DFT results

Compound	Space group	Case	Theory	Remark	Maximum zone-center phonon frequency (no LO-TO splitting) [cm-1]
Nb2Co3Ag2	R3m	-	MACE-MPA-0 (machine-learned potential)	without LO-TO splitting	190
rhombohedral Al7P2AsSb4	R3m, No. 160	-	PET-MAD-S 1.6 (machine-learned potential)	without LO-TO splitting	433
orthorhombic SiCl2F3I	Cmce, No. 64	at a pressure of 1 GPa	HSE06+D3(BJ)	without LO-TO splitting	1035
monoclinic MgRhSi2 (magnesium rhodium silicide)	P21/m, No. 11	-	PET-OMat-S (machine-learned potential)	without LO-TO splitting	463
cubic Pd2CuGe (palladium copper germanide)	Fm-3m, No. 225	-	BEEF-vdW	without LO-TO splitting	177
orthorhombic C2Cl4N3As	Cmcm, No. 63	-	rVV10	without LO-TO splitting	1447
tetragonal Cu3BiO4 (copper bismuth oxide)	I-42m, No. 121	-	MACE-MPA-0 (machine-learned potential)	without LO-TO splitting	463
monoclinic C10H16N4O4	P21/c, No. 14	at a pressure of 3 GPa	r2SCAN+D3(BJ)	without LO-TO splitting	3263
PbHgS2	P4/mmm	-	PET-MAD-S 1.6 (machine-learned potential)	without LO-TO splitting	171
Ba4Zr4O11	Amm2	-	MACE-MPA-0 (machine-learned potential)	doubtful; without LO-TO splitting	697
AgCuS	Cmcm	-3% biaxial strain in the (001) plane, other dimensions held	r2SCAN meta-GGA	without LO-TO splitting	330
NbRu4Al	F-43m	-	PET-OMat-S (machine-learned potential)	without LO-TO splitting	343
hexagonal MgMoN2 (magnesium molybdenum nitride)	P63mc, No. 186	-	PET-OMAD-S (machine-learned potential)	without LO-TO splitting	819
BaSrMn4O8	P-31m	-	PET-OMat-S (machine-learned potential)	without LO-TO splitting	510
tetragonal ordered TiTa0.5Nb0.5NiGa5	I4/mmm, No. 139	-	DFT (PBEsol)	without LO-TO splitting	284
Ba3SiSe	Imma	-	SG4	without LO-TO splitting	200